formula & symmetry & functional & Seebeck coefficient α at 600 K without doping [μV K⁻¹] & Seebeck coefficient α at 900 K without doping [μV K⁻¹] \\
\hline
V2MoO8 & C2/m & HSE06 + SOC & -566 & -371 \\